Computed values

formula	symmetry	system	method	result
Ca4Mg	I4/m, #87	-	HSE06	C33 34.19 GPa; C44 15.78 GPa; polycrystalline Poisson's ratio ν (Hill average) 0.312; aggregate compressional wave velocity V_P 4.415 km s⁻¹; polycrystalline transverse sound velocity 2.306 km s⁻¹; elastic Debye temperature θ_D 225.8 K
Hf3PtS3Se5	P3m1, #156	+2% biaxial strain in the (0001) plane, other dimensions held	HSE06	theoretical bandgap energy 0.99 eV
TiVMoCo	F-43m, #216	-	SG4	density of states within about 0.2 eV of the Fermi energy 0.652 states/eV per atom; mean Fermi speed 2.486 10⁵ m/s; shear modulus (VRH average) 100.1 GPa; polycrystalline Young's modulus (Hill) 259.8 GPa; C11 395.1 GPa; C12 122.7 GPa
Ga3AlP2As2	R3m, #160	-	PBE0	theoretical minimum vertical band gap 2.656 eV